Computed values

* ordered In0.6Al0.4P0.4Sb0.6 [#160]: GGA-PBEsol lowest ω_opt(Γ) (< 0 if imaginary) 25.70 cm^-1
* Ni2GeO6 [C2/m], on the lattice of Pd2GeO6: r2SCAN+rVV10 lowest ω_opt(Γ) (< 0 if imaginary) 143.6 cm^-1
* CuIrZrMg [#216]: PET-OMat-S (machine-learned potential) lowest ω_opt(Γ) (< 0 if imaginary) 104.7 cm^-1
* Pb2Sn2S3Se [R-3m]: DFT-LDA lowest ω_opt(Γ) (< 0 if imaginary) 30.08 cm^-1
* ordered In0.25Al0.75As0.25P0.75 [#38]: rev-vdW-DF2 lowest ω_opt(Γ) (< 0 if imaginary) 64.09 cm^-1
* hexagonal SnNi3, under biaxial strain of +1.6% in the (0001) plane, other dimensions fixed: r²SCAN lowest ω_opt(Γ) (< 0 if imaginary) 94.97 cm^-1
* CoCeGe3 [#107], under uniaxial strain of +1% in the [100] direction, other dimensions fixed: PET-OMat-S (machine-learned potential) lowest ω_opt(Γ) (< 0 if imaginary) 93.31 cm^-1
* Mo6N [#162]: PET-MAD-S 1.6 (machine-learned potential) lowest ω_opt(Γ) (< 0 if imaginary) -25.66 cm^-1
* AlHg4 [#71]: GGA-PBEsol lowest ω_opt(Γ) (< 0 if imaginary) 12.70 cm^-1
* HfTiMnRh [P4mm]: DFT-LDA lowest ω_opt(Γ) (< 0 if imaginary) 111.6 cm^-1
* Nb2FeBa3O9 [#164]: GGA-PBEsol lowest ω_opt(Γ) (< 0 if imaginary) 95.60 cm^-1
* Mg2CdZnO4 [P-4m2]: PET-OMat-S+D3(BJ) (machine-learned potential) lowest ω_opt(Γ) (< 0 if imaginary) 75.60 cm^-1, lattice thermal conductivity (κ_xx + κ_yy + κ_zz)/3 at 300 K 20.60 W m⁻¹ K⁻¹, phonon thermal conductivity perpendicular to the c-axis at 300 K 25.81 W m⁻¹ K⁻¹, lattice thermal conductivity parallel to c (300 K) 10.18 W m⁻¹ K⁻¹, lattice thermal conductivity (κ_xx + κ_yy + κ_zz)/3 at 300 K with one isotope per element 21.97 W m⁻¹ K⁻¹
* Zn4VTi [#123]: GGA-PBEsol lowest ω_opt(Γ) (< 0 if imaginary) 100.4 cm^-1, basal-plane resistivity due to electron-phonon scattering at 300 K 13.14 μΩ·cm, c-axis ρ_e-ph at 300 K 26.46 μΩ·cm, electron-phonon coupling constant λ 0.306, average distance an electron travels between collisions at 300 K 7.650 nm
* Zn4Hg2Se4TeS [Cm]: r²SCAN lowest ω_opt(Γ) (< 0 if imaginary) 15.83 cm^-1
* Cu2PbTe3 [Imm2]: rev-vdW-DF2 (remark: doubtful: the pseudopotential, basis or grid may have caused an error) lowest ω_opt(Γ) (< 0 if imaginary) 47.49 cm^-1
* In3AlNSb3 [Amm2], +1.5% shear strain between [010] and [001]: r²SCAN lowest ω_opt(Γ) (< 0 if imaginary) 37.49 cm^-1